Calculated properties

| Compound | Symmetry | Case | Theory | Remark | Result |
|---|---|---|---|---|---|
| MnFe3Co | - | (010) film, about 8 Å thick (on the ordered crystal's own axes), with Pt for the outermost Mn | HISS | - | net magnetic moment μ 2.58 μB/atom |
| Au1 In1 | Pm-3m | - | WC | - | density of electronic states g(E) within roughly 0.4 eV on either side of the Fermi level 0.397 states/eV per atom; mixing energy relative to Au and In in the Im-3m structure -118.5 meV per atom |
| B1 Cr2 Pt6 | Fm-3m | (1 1 1) facet, 9.2 Å film | r2SCAN meta-GGA | - | work function 5.48 eV |
| Ni2AgCuIn8 | P422 | (110) surface, 9.3 Å film | DFT (PBEsol) | doubtful | density of electronic states g(E) within roughly 0.2 eV on either side of the Fermi level 0.537 states/eV per atom |
| ordered In<sub>0.125</sub>Ga<sub>0.875</sub>P | Amm2 | neutral P vacancy (site 3 of 4), 32-atom cell, from the pure elements | DFT-LDA | doubtful: it includes the strain energy of another functional's geometry | defect formation enthalpy ΔH<sub>f</sub> 3.54 eV |
| L12 titanium trialuminide | - | Hf dopant on a Ti site, 1 in 8 | optPBE-vdW | - | substitution energy E<sub>sub</sub> 0.11 eV |
| Au2 In1 Sb1 | R-3m | (11-20) facet, 6.3 Å film | r2SCAN meta-GGA | doubtful: the cell's symmetry or starting geometry may have kept it from a lower structure | surface energy per unit area 0.68 J/m² |
| L12 Pt<sub>3</sub>Sn | - | (1 1 1) facet, 11.6 Å film | mTASK | - | density of electronic states g(E) within roughly 0.2 eV on either side of the Fermi level 0.678 states/eV per atom |
| As4 Hf1 Ni3 Pd1 Ti1 Zr1 | P1 | neutral Ni vacancy (4-fold site), 33-atom cell, from the pure elements | TM | doubtful: it includes the strain energy of another functional's geometry | defect formation enthalpy ΔH<sub>f</sub> 1.41 eV |
| Ir2AuSi2 | I4/mmm | (101) surface, 10.4 Å film | r2SCAN meta-GGA | - | average distance from each atom to its closest neighbor 2.413 angstrom; film thickness (nucleus to nucleus) 9.303 angstrom; shortest nearest-neighbor distance 2.267 angstrom |
| Mg3 S1 Se2 | Immm | (1 0 0) facet, 9.5 Å film | HISS | - | computed bandgap 2.33 eV |
| In6GaAs5Sb2 | Cm | Hf substituting for In (site 1 of 6), 1 in 18 | r2SCAN meta-GGA | - | length of lattice vector a 7.572 angstrom; length of lattice vector b 4.363 angstrom; c lattice constant 25.26 angstrom; average of the 4 shortest interatomic distances from the doping site 2.712 angstrom; per-atom volume change ΔV/V<sub>0</sub> 0.275 % |